1. gas-phase reaction MoO2Br2 + SiH3OSiOSiH3 → MoO2(SiBr(OSiH3)2)Br, second reactant: a molecular model of a twofold Si, which is a silylene; surface modeled: silica: ωB97X-D3(BJ) S(TS) − ΣS(isolated starting reactants) at 298 K and 1 bar for step 2 of 2 on the singlet path -193.2 J/(mol K), ΔZPVE (TS minus isolated reactants, singlet PES, step 2 of 2) 5.4 kJ/mol
2. gas-phase negative ion formation via e⁻ + TeF3 → TeF2⁻ + F: ωB97M-V//ωB97X-D3(BJ) (remark: not checked against measurements) thermochemical threshold Eth(0 K) 0.95 eV
3. BPSG (Si28B6P4O75 model, Si:B:P = 14:3:2), reaction B-O + HCl → B-Cl + H-O of one molecule with one B-O bond, at a representative 1.38 Å B–O bond, attacked B coordinated by 3 O, leaving O by 1 B and 1 P, B–O–P angle 142°: r2SCAN+rVV10 (remark: not checked against measurements; the glass is a bond-switching model) energy of the pre-reaction complex relative to the gas-phase molecule and the bare glass -0.20 eV
4. N* on Al(111), N areal density 2.0 nm⁻², minimum-energy site: rev-vdW-DF2 height of the nitrogen atom over the uppermost atoms of the pristine surface -0.24 Å, nearest-neighbor N–Al distance 1.87 Å, net charge on nitrogen (Bader partitioning) -2.40 e
5. β-silicon nitride, complex of Ge incorporated on the Si sublattice and a N vacancy (Ge_Si–V_N), charge -2, spin 1/2, on the N site with 3 Si at a mean 1.74 Å, about Cs symmetry, nucleus: N with 3 Si at 1.73 to 1.74 Å, 3.52 Å from the atom with the most spin, mean of 2 alike: hybrid DFT (HSE06) isotropic ¹⁴N hfcc 1.52 MHz, ¹⁴N dipolar HFCC A_dip (A∥ = A_iso + 2A_dip) 0.40 MHz, ¹⁴N nuclear quadrupole coupling constant -2.27 MHz, EFG asymmetry parameter η 0.19, spin density integrated over the atom's Voronoi cell 0.011 electrons, s contribution to the site's PAW-sphere spin magnetisation 0.001 electrons
6. fluorinated wurtzite ZnO(0001), with 5.6 bridging F per nm², etch step *ZnF + HF(g) → *ZnF-F + H (on 1 O) (HF splitting its H-F bond), reactant geometry around one O of the site: r(O-Zn) = 1.93, 1.93, 1.93, 1.98 Å, in-plane cell area 1.08 nm²: RPBE//r2SCAN+rVV10 (remark: not checked against measurements; a barrierless path may exist; the polar slab has an unscreened field) forward barrier from the adsorbed state 1.41 eV, TS energy relative to isolated reactants 0.83 eV, backward barrier 0.65 eV
7. gas-phase dissociation MoO2Et⁻ (rearranged) → MoO2 + C2H5⁻: ωB97M-V//ωB97X-D3(BJ) (remark: not checked against measurements) dissociation energy D_0 6.07 eV
8. one O atom in Ru(10-11) (substitutional site, top surface layer), optimized geometry has O off its nominal site: rev-vdW-DF2 height of the oxygen atom over the uppermost atoms of the pristine surface 0.81 Å, Δr(O) relative to the lattice site 2.23 Å, nearest-neighbor O–Ru distance 2.01 Å, net charge on oxygen (Bader partitioning) -0.85 e, largest host-lattice atomic displacement u_max 0.11 Å
9. amorphous Ga2O3, O atom (bonded to 3 Ga; 3.36 Å from the defect) at an O vacancy holding one H (charge -1; as H on metal; the missing O was bonded to 4 Ga; nearest metals Ga at 1.9 Å, Ga at 2.1 Å, Ga at 2.2 Å, Ga at 2.3 Å and Ga at 3.2 Å): HSE06 on r2SCAN geometries (remark: such values missed their lab check; a learned potential made the glass; metals trap two of the electrons, and in HSE06 such forms are almost never as stable as charge +1) nuclear quadrupole coupling constant C_Q of ¹⁷O 5.81 MHz
10. MgO (magnesium oxide) in Fm-3m, (211) slab, 15.4 Å thick slab, relaxed (1×1) surface cell, cleaved between planes 0.86 Å apart, both surfaces terminated by Mg and O: DFT (r2SCAN) (remark: may be a surface state) binding energy of the highest occupied state relative to the vacuum level 3.28 eV
11. amorphous In-Zn oxide (In:Zn = 1:5), Zn atom (bonded to 3 O and 1 H; to 4 O without the defect; 1.73 Å from the defect) at an O vacancy holding one H (charge -1; as H on metal; the missing O was bonded to 1 In and 3 Zn; nearest metals Zn at 1.8 Å, Zn at 2.2 Å, In at 2.3 Å, Zn at 2.5 Å and Zn at 3.1 Å): LAK on r2SCAN geometries (remark: such values missed their lab check; a learned potential made the glass; it may ionize in a larger cell; metals trap two of the electrons, and in HSE06 such forms are almost never as stable as charge +1) ⁶⁷Zn NQCC (C_Q) -20.8 MHz
12. Al(C2H5)2Cl(a) → Al(C2H5)2(a) + Cl(a) on IrAl(110)-Al/Ir: rev-vdW-DF2 (remark: this method missed its lab check) barrier height from the adsorbed reactant to the transition state 0.25 eV, transition-state energy relative to the gas-phase reactant -1.87 eV
13. MoP (molybdenum phosphide) in P-6m2, Al interstitial migration: DFT (r2SCAN) (remark: not checked against measurements) migration barrier within the (001) plane 1.37 eV, Em (3D) 1.45 eV, formation energy of the highest transition state for Al migration, referenced to bulk Al 5.93 eV
14. α-cristobalite SiO2 (101) with silanol number αOH = 4.9 nm⁻² (single silanols), O atom (in C13H17HfO4; bonded to C and O; one of 2 alike) of the adsorbed product of the step O-Hf(MeCp)2(OMe)* + O3 → O-Hf(MeCp)(OMe)(MeCpO3)* (earlier: Hf(MeCp)2Me(OMe) binds at O-H and loses Me as CH4), surface coverage 0.61 nm⁻²: HSE06 ΔSCF on r2SCAN+rVV10 geometries (remark: not checked against measurements; the product may have lower forms; less sure, as electrons probably drifted into a level that the hole pulls down) O 1s core-electron binding energy shift (ΔCEBE) relative to O bound to O in an isolated O3 molecule -2.62 eV
15. the gas-phase silylation Al(CH3)2Cl + Si2H6 → Al(SiH3)(CH3)2 + SiH3Cl: r2SCAN-D4//ωB97X-D3(BJ) (remark: not checked against measurements) activation enthalpy at 298 K relative to the separated reactants on the singlet surface 128.8 kJ/mol
16. gas-phase dissociation HfCpMe2 → HfCpMe + CH3: r2SCAN-D4//ωB97X-D3(BJ) (remark: not checked against measurements) 0 K bond dissociation energy 3.06 eV
17. a-InGaZnO (In:Ga:Zn = 10:1:1), O atom (bonded to 3 In; 2.78 Å from the defect) at an O vacancy (charge +2; the missing O was bonded to 4 In; nearest metals In at 2.1 Å, In at 2.3 Å, In at 2.7 Å, In at 2.9 Å and In at 3.2 Å): DFT (r2SCAN) (remark: such values missed their lab check; a learned potential made the glass) nuclear quadrupole coupling constant C_Q of ¹⁷O 5.61 MHz, EFG asymmetry parameter η 0.16
18. the gas-phase dissociative ionization e⁻ + GeCl3(dmp) → GeCl2(dmp)⁺ + Cl + 2 e⁻, dmp: 3-dimethylaminopropyl: ωB97M-V//ωB97X-D3(BJ) (remark: not checked against measurements) thermochemical threshold Eth(0 K) 9.11 eV
19. N-terminated ε-TaN(10-11) with one Ta atom 3.3 Å below the surface replaced by O, optimized geometry has O off its nominal site: rev-vdW-DF2 (remark: this method missed its lab check on pure metals; metastable, as the impurity lies over 1 eV lower away from the site) O-for-Ta substitutional energy with μ(O) = E(H2O, gas) − E(H2, gas) and μ(Ta) = E(solid Ta) per atom 4.19 eV
20. TiN(001)/a-HfO2/TiN(001) (+5.2 O/nm²), Ti atom (bonded to 1 O at 2.00 Å and 5 N at 2.07 to 2.21 Å; 2.5 Å from the defect's centre; in the electrode's outer plane) at interstitial H (2.4 Å into the amorphous HfO2 from the electrode's outer plane) in a stack: LAK ΔSCF on r2SCAN geometries (remark: atoms' shifts narrowly missed their lab check; one small model of the interface; the stack has a lower, rebuilt form) XPS binding energy of Ti 2p3/2 with respect to the Fermi level, calibrated to a single experimental line 455.85 eV, Ti 2p XPS peak shift on the binding-energy scale, measured from the mean position inside the defect-free electrode 0.92 eV
21. tetragonal (P42/nmc) phase of ZrO2 doped with Ga on 6.25% of cation sites, with 1.56% of the O sites vacant for charge compensation, Zr30Ga2O63 SQS supercell, one configuration, matched to the polar phase's (111) plane at +3% biaxial strain, own lowest-energy orientation: DFT-PBEsol (remark: not checked against measurements; the tetragonal cell is distorted, and is tetragonal only on average) mean high-frequency relative permittivity 5.39
22. adsorption of In(acac)3 on bare Cu(111), adsorbed without dissociation, 0.67/nm²: r2SCAN+rVV10 (remark: this method missed its lab check; partly dissociated, with a bond stretched by over 18%; at best metastable, as a reacted form is lower in r2SCAN+rVV10) energy of adsorption, negative when adsorption is favorable -2.38 eV
23. InGaZnO4 quenched into the amorphous state at 270 K ps⁻¹, O atom (bonded to 2 In, 1 Ga and 1 Zn; 3.61 Å from the defect) at interstitial H (charge -1; as a hydroxyl; nearest metals Ga at 2.4 Å, In at 2.5 Å, Zn at 2.6 Å, In at 2.7 Å and Zn at 2.7 Å): DFT (r2SCAN) (remark: not checked against measurements; a learned potential made the glass; it may ionize in a larger cell; metals trap two of the electrons, and in HSE06 such forms are almost never as stable as charge +1; includes a lasting rearrangement of the glass; without the cell's charged background, about 0.2 eV higher per unit of positive charge; with the core hole its sign may differ) initial-state O 1s core-level binding energy shift relative to the O average in the defect-free film 0.38 eV, defect-induced initial-state shift in the O 1s binding energy of the same atom -0.06 eV
24. HBr adsorbed on AlN(0001) with NH2 on 3/4 of the top Al atoms and NH3 on the remaining 1/4, adsorbed without dissociation, 1.00/nm²: r2SCAN+rVV10 (remark: the slab has an unscreened polarization field; at best metastable, as a reacted form is lower in r2SCAN+rVV10) Bader charge on the adsorbate (net, positive for electron loss) -0.02 e, vacuum-level change caused by the adsorbate -0.17 eV
25. Mo in Im-3m, interstitial O, 108-site supercell: DFT (r2SCAN) (remark: not checked against measurements) site preference ΔE = E(off-center O in V_Mo) − E(this configuration), with any replaced atom referenced to the bulk 0.35 eV
26. Ti(HN(CH3)2)(NH2)Cp adsorbed on N/Ti-terminated TiN(100): optB88-vdW//rev-vdW-DF2 (remark: the same calculation in rev-vdW-DF2 missed its lab check) formation energy relative to Ti(s), CH4(g), NH3(g) and H2(g) 4.13 eV
27. electron-attachment-induced CH3 loss from gas-phase CH3CF2 giving CF2⁻, parent molecule: 1,1-difluoroethyl radical: CCSD(T)//ωB97X-D3(BJ) (remark: not checked against measurements) thermochemical threshold Eth(0 K) 2.34 eV
28. a-InGaZnO (In:Ga:Zn = 3:1:1), In atom (bonded to 6 O; 2.58 Å from the defect) at interstitial H (charge +1; as a hydroxyl; nearest metals In at 2.4 Å, In at 2.5 Å, In at 2.6 Å, Ga at 3.1 Å and In at 3.1 Å): DFT (r2SCAN) (remark: such values missed their lab check, which had only other elements; a learned potential made the glass) nuclear quadrupole interaction constant C_Q(¹¹⁵In) -291 MHz, EFG asymmetry parameter η 0.70
29. Li13Sn5 in P-3m1, r2SCAN structure: LAK + Boltzmann transport with a constant mean free path (remark: the same calculation in r2SCAN missed its lab check; so anisotropic that a polycrystal's value can lie far from the mean) weak-field ordinary Hall coefficient at 295 K with the magnetic field along the a axis 4.87 ×10⁻¹⁰ m³/C, low-field ordinary Hall coeff. (295 K, B ∥ c, n-type negative) 2.50 ×10⁻¹⁰ m³/C, direction-averaged ordinary low-field Hall coefficient RH at 295 K (negative for electrons) 4.08 ×10⁻¹⁰ m³/C
30. monoclinic hafnium oxide, Co interstitial defect (Co_i), charge +3, spin 1, about Ci symmetry, nucleus: Co with 4 O at 1.82 to 1.84 Å and 2 Hf at 2.59 Å, part of the defect and with the most spin: PBEsol on HSE06 geometries (remark: not checked against measurements; another electronic state than HSE06's) CQ(⁵⁹Co) -107 MHz
31. Σ21 (111) twist grain boundary in fluorite NiSi2: DFT (r2SCAN) (remark: not checked against measurements) GBE 0.736 J/m2, V_exc per unit area 0.35 Å
32. the gas-phase dissociative ionization e⁻ + SeCl(NH2) → Se(NH2)⁺ + Cl + 2 e⁻: ωB97M-V//ωB97X-D3(BJ) (remark: not checked against measurements; spin-contaminated) thermochemical threshold Eth(0 K) 11.09 eV